First-principles data

Compound	Case	Functional	Remark	Minimum Hf-W distance between adsorbate Hf and surface W [angstrom]
Hf(MeCp)2Me(OMe) adsorbed on bare W(110)	coverage 0.67 per nm², intact	rev-vdW-DF2	partly dissociated, with a bond stretched by over 18%; at best metastable, as a reacted form is lower in r2SCAN+rVV10	3.10